WC predicts that a (110) slab of Co4Fe (No. 87) (13.2 Å thick layer) has a magnetic moment of 1.97 μB/atom.
DFT (r2SCAN) predicts that a (010) slab of Sn2Pb3S2Te3 (No. 8) (6.5 Å thick layer) has a calculated minimum direct band gap of 0.682 eV.
MS-PBEl gives CuNi3La (No. 74) a D(E) averaged from about 0.4 eV below to about 0.4 eV above E_F of 0.861 states/eV per atom.
PET-MAD-S 1.6+D3(BJ) (machine-learned potential) gives Ga6Cu2As3PTe4 (No. 42) a ΔE_f of -0.38 eV atom⁻¹.
hybrid DFT (HSE06) gives a (110) slab of PdSeI2 (No. 2) (10.7 Å thick layer) an ionization potential of 6.24 eV.
DFT (r2SCAN) predicts that the (10-10) surface of Mg4Rh2Ag3 (P-3m1) (11.5 Å film) has an average nearest-neighbor distance of 2.662 Å, a film thickness t from the outermost nuclear positions of 10.48 Å and a shortest nearest-neighbor distance of 2.512 Å.
DD-RSH-CAM gives InPS2Se2 (No. 1) a calculated width of the largest electronic gap close to E_F of 3.562 eV and a calculated occupied-unoccupied gap of 3.562 eV.
r²SCAN+SOC predicts that ScYSb (No. 129) has a ΔE_f of -1.03 eV atom⁻¹.
r²SCAN+D4 gives a (11-20) slab of Cd3Mg2S3Se2 (No. 160) (8.3 Å thick layer) a surface energy per unit area of 0.54 J/m^2.
r²SCAN+SOC gives a (010) slab of WSb2S (No. 12) (6.4 Å thick layer) (remark: doubtful: it includes the strain energy of another functional's geometry) a surface energy per unit area of 0.88 J/m^2.
hybrid DFT (HSE06) gives a (11-20) slab of TiCdTeO6 (No. 149) (5.2 Å thick layer) an ionization potential of 8.65 eV.
DFT (PBEsol) predicts that the (11-20) surface of AuSn2Bi (R-3m) (4.2 Å film) has a work function of 4.42 eV.
HSE12s gives Co3Ni3Cu4 (P3m1) (remark: doubtful: the cells may be in different spin or electronic states, so their differences needn't come from the stated change) a D(E) averaged from about 0.4 eV below to about 0.4 eV above E_F of 0.274 states/eV per atom, a spin polarization near E_F of -21.91 % and a highest spin magnetic moment among all atomic sites of 2.192 μB.
hybrid DFT (HSE06) gives the (10-10) surface of TaCrAlC (P63mc) (5.1 Å film) (remark: doubtful) a spin polarization near E_F of -12.68 %.
DFT (r2SCAN) gives the neutral v_Se defect (site 3 of 3) in PtSc6Se5 (No. 12) (36-atom host supercell) a D(E) averaged from about 0.4 eV below to about 0.4 eV above E_F of 0.502 states/eV per atom.
DFT (r2SCAN) gives Bi4P3Se (No. 6) a cell volume per atom of 26.8 Å3/atom.
BEEF-vdW gives a (110) slab of AlRh5Ti4 (No. 123) (6.2 Å thick layer) (remark: doubtful: it includes the strain energy of another functional's geometry) a surface energy per unit area of 1.95 J/m^2.
DFT (PBEsol) predicts that Bi substituting for Si in NiSi (Pmmn) (1 in 16) has a ΔE_sub of 3.60 eV.
mBEEF gives the neutral v_As defect (site 1 of 3) in Nb4Ta2As3P3 (No. 44) (48-atom cell, μ_i = μ_i(pure element)) (remark: doubtful: it includes the strain energy of another functional's geometry) a ΔE_f of 4.13 eV.
r²SCAN+SOC gives ZnZr6Sb2 (No. 189) (remark: doubtful: it includes the strain energy of another functional's geometry) a ΔE_f of -0.63 eV atom⁻¹.
rVV10 predicts that a freestanding sheet of La2GeI2 (No. 164) (layer count 3) (remark: doubtful) has a directionally averaged hole effective mass (harmonic mean) of 0.320 mₑ.
DFT (PBEsol) gives a (0001) slab of Sn3ZnAu3 (No. 148) (11.5 Å thick layer) a D(E) averaged from about 0.2 eV below to about 0.2 eV above E_F of 0.458 states/eV per atom.
r²SCAN+D3(BJ) predicts that the neutral Ne_i defect in In2Mg6N (No. 123) (36-atom cell, μ_i = μ_i(pure element)) has a ΔE_f of 2.77 eV.
DFT (PBEsol) gives L12 Ni3Pt (No. 221) a D(E) averaged from about 0.4 eV below to about 0.4 eV above E_F of 1.528 states/eV per atom, a spin polarization near E_F of -48.73 % and a highest spin magnetic moment among all atomic sites of 0.680 μB.
r²SCAN+rVV10 predicts that S substituting for P (4-fold site) in Sr2MnPt7P3 (F222) (1 in 6) (remark: doubtful: it includes the strain energy of another functional's geometry) has a ΔE_sub of -0.17 eV.
DFT (r2SCAN) gives Al3Zn4 (No. 176) a D(E) averaged from about 0.4 eV below to about 0.4 eV above E_F of 0.326 states/eV per atom.
r²SCAN+D3(BJ)-ATM predicts that a (100) slab of perovskite GaYO3 (11.1 Å thick layer) has a surface energy per unit area of 1.60 J/m^2.
DFT (r2SCAN) predicts that the (110) surface of CaAg2TeSe4 (Imma) (14.1 Å film) has a work function of 4.87 eV.
HSE12s gives Hg substituting for Ga (site 4 of 6) in Ga3AlN3As (Pm) (1 in 12) a D(E) averaged from about 0.4 eV below to about 0.4 eV above E_F of 0.036 states/eV per atom.
HSEsol predicts that ZrCu2STe2 (No. 12) has a calculated minimum direct band gap of 1.084 eV and a directionally averaged hole effective mass (harmonic mean) of 0.337 mₑ.
DFT (r2SCAN) predicts that the Sb_Bi defect (next to 3 Al and 1 Ga) in Bi2AlGa (No. 160) (1-in-14 replacement) has a ΔE_sub of -0.48 eV.
DFT (r2SCAN) gives the neutral Pt_Cu defect in Cu3Pt4 (No. 146) (28-atom host supercell) a D(E) averaged from about 0.4 eV below to about 0.4 eV above E_F of 0.799 states/eV per atom.